Simulation summary

Formula  Symmetry  Method  Root-mean-square Fermi speed ⟨v_F²⟩^(1/2) [10⁵ m/s]
CdZr₃  Pm3̄m  r2SCAN  3.57
Ge₃Os₂Y₃  Cmcm  r2SCAN  3.03